Formula  Symmetry  System  Theory  Remark  Result
cubic NaCl  Fm3̄m, No. 225  cleavage fracture on (211) planes, both surfaces Na–Cl terminated, initial interplanar distance 1.14 Å at the cleavage plane  r2SCAN meta-GGA  not checked against measurements; may depend on the slab's thickness  ideal work of separation to form two surfaces relaxed with (1×1) periodicity 1.084 J/m2
trigonal Pd₂Al₃  P3̄m1, No. 164  cleavage fracture on (112̄0) planes, D5₁₃ (Ni2Al3 prototype), 2.11 Å interplanar cut, mixed Pd-Al termination on both sides  PBEsol on rescaled r²SCAN geometries  not checked against measurements  ideal work of separation to form two surfaces relaxed with (1×1) periodicity 3.10 J/m2; ideal work of separation W_sep to create two unrelaxed surfaces 3.18 J/m2; ideal cleavage strength (rigid separation, estimated at the opening where the r2SCAN stress peaks) 20.6 GPa
Fe  Im-3m  cleavage through a sheet of Si on Fe sites in the (100) plane, 3.22 Si per nm² or 1 per 4 primitive cells of the plane, neutral cell, cut between atomic planes 1.39 Å apart  GGA-PBEsol  not checked against measurements  ideal work of separation to form two relaxed surfaces 5.89 J/m2
Mo  Im-3m  cleavage through a sheet of interstitial H in the (100) plane, 2.52 H per nm² or 1 per 4 primitive cells of the plane, neutral cell, cut between atomic planes 1.58 Å apart  r²SCAN+rVV10 on r²SCAN geometries  not checked against measurements; r2SCAN probably overstates the clean faces' magnetism  ideal work of separation to form two relaxed surfaces 6.91 J/m2
cubic SrO  Fm3̄m, No. 225  cleavage fracture on (210) planes, both surfaces Sr–O terminated, initial interplanar distance 1.15 Å at the cleavage plane  r²SCAN+rVV10 on r²SCAN geometries  not checked against measurements; may depend on the slab's thickness  ideal work of separation to form two surfaces relaxed with (1×1) periodicity 2.26 J/m2
cubic Si  Fd3̄m, No. 227  cleavage fracture on (310) planes, faces terminated by complementary parts of a single atomic layer  HSE06 on r²SCAN geometries  not checked against measurements  ideal work of separation to form two surfaces relaxed with (1×1) periodicity 3.30 J/m2
cubic Ir  Fm3̄m, No. 225  brittle cleavage along a (111) sheet of Ga solutes occupying Ir lattice sites, 3.91 Ga atoms/nm² (1 per 4 primitive surface cells), charge-neutral supercell, cleaved between atomic layers 2.22 Å apart  r²SCAN+rVV10 on r²SCAN geometries  not checked against measurements  ideal work of separation to form two relaxed surfaces 5.51 J/m2
Cu  Fm-3m  cleavage through a sheet of Sc on Cu sites in the (100) plane, 3.92 Sc per nm² or 1 per 4 primitive cells of the plane, neutral cell, cut between atomic planes 1.79 Å apart  r²SCAN+rVV10 on r²SCAN geometries  not checked against measurements  ideal work of separation to form two relaxed surfaces 3.61 J/m2